{"formula": "α-cristobalite SiO₂(101) slab with single (Q3) silanols at a coverage of 4.9 nm⁻²", "case": "C atom (in C8H17FeN2; bonded to 2 N and C) of the adsorbed product of the step O-H* + Fe(iPr-amd)2 → O-Fe(iPr-amd)* + HiPr-amd (iPr-amd = N,N'-diisopropylacetamidinato), coverage 0.61 × 10¹⁴ cm⁻²", "xc": "PBEsol ΔSCF on r2SCAN+rVV10 geometries", "remark": "not checked against measurements; the product may have lower forms; less sure, as electrons probably drifted into a level that the hole pulls down", "carbon 1s core-electron binding energy shift (ΔCEBE) from C bonded to 4 H in gaseous CH₄ [eV]": 1.02}